Computed values

PBE gives Hf4ZrNbC2N4 (Amm2) (remark: doubtful: it includes the strain energy of another functional's geometry) an energy relative to the composition-weighted average of Hf2ZrCN2 and Hf2NbCN2 in their I4mm forms of -0.316 meV per atom.